According to GGA-PBEsol, manganese monosulfide (MnS) [Cmc2_1] (at the lattice parameters of MnSe) has a largest spin moment on one atom of 4.080 μB. In the lab, unstrained MnS (α, Fm-3m) shows an ordered moment of 5 μB (for Mn, low temperature, neutron diffraction).
At the PBE+U level, Sn3Pt8Gd3 [Pnnm] shows a largest spin moment on one atom of 6.910 μB.